DFT results

Calculations on trigonal ZrHfN (P3m1) with r2SCAN meta-GGA yield an energy of formation of -1.35 eV per atom.

With HSE06 hybrid DFT, we obtain for monoclinic ZnCdTeSe (Cc) an electronic permittivity of 6.72, a refractive index of 2.59, a birefringence of 0.031, a reflectance below the gap of 0.196 and an electronic polarisability of 17.6 Å³ per formula unit.

Calculations on orthorhombic AgYSe$_{2}$ (P2$_{1}$2$_{1}$2$_{1}$) with r2SCAN meta-GGA yield a rms displacement along one axis at 298 K (Ag) of 0.170 Å, a rms displacement along one axis at 298 K (Y) of 0.102 Å and a rms displacement along one axis at 298 K (Se) of 0.105 Å.

With r²SCAN+rVV10, we obtain for orthorhombic AgNa$_{2}$Sb (Cmcm) a mean phonon frequency (Na) of 133 cm-1, a mean phonon frequency (Ag) of 90 cm-1 and a mean phonon frequency (Sb) of 102 cm-1.

With r²SCAN + spin-orbit coupling, we obtain for holes in rhombohedral ZnMgO$_{2}$ (R$\bar{3}$m) a Seebeck coefficient at 300 K (doping 1e+18 per cm³) of 712 μV/K, a Seebeck coefficient at 300 K (doping 1e+19 per cm³) of 515 μV/K, a Seebeck coefficient at 300 K (doping 1e+20 per cm³) of 324 μV/K and a Seebeck coefficient at 300 K (doping 1e+21 per cm³) of 185 μV/K.

With PBEsol + spin-orbit coupling, we obtain for orthorhombic Sn$_{2}$LaCa (Amm2) a resistivity rise at 300 K of 0.35 % per K, a resistivity at 77 K of 14 μΩ cm, a resistivity of 8nm wire along best of three axes at 300 K of 46 μΩ cm, a current weighted mean free path at 300 K of 4.1 nm, a Drude lifetime at 300 K of 11 fs and an electronic thermal conductivity by Wiedemann Franz at 300 K of 10 W/(m K).

With r2SCAN meta-GGA, we obtain for trigonal TlAs$_{2}$O$_{6}$ (P$\bar{3}$1m) a rms displacement along one axis at 0 K (Tl) of 0.038 Å, a rms displacement along one axis at 0 K (As) of 0.033 Å and a rms displacement along one axis at 0 K (O) of 0.053 Å.

With HSE06 hybrid DFT, we obtain for tetragonal WZn$_{2}$SrN$_{4}$ (I$\bar{4}$2m) an electronic permittivity of 6.01, a refractive index of 2.45, a birefringence of 0.039, a reflectance below the gap of 0.177 and an electronic polarisability of 16.2 Å³ per formula unit.